Calculated properties

formula  symmetry  case  theory  mean outward relaxation of the nearest neighbours around the defect [Å]  maximum host-atom displacement Δr_max [Å]
Mg3Ag7Ga2  I4/mmm, No. 139  neutral gallium-site vacancy, 24-atom supercell  DFT-r2SCAN  -0.018  0.076